Computed values

Calculations on a Be-on-Si substitution paired with a N-on-C substitution in 4H-silicon carbide (P6$_3$mc) (4H polytype, 0 charge state, spin-1/2, both on h sites (C and Si), roughly Cs symmetry) with r²SCAN on HSE06 geometries yield a summed spin population Σρ(Be) of 0.06 electrons, a summed spin population Σρ(C) of 0.90 electrons, a summed spin population Σρ(N) of 0.01 electrons and a summed spin population Σρ(Si) of 0.04 electrons.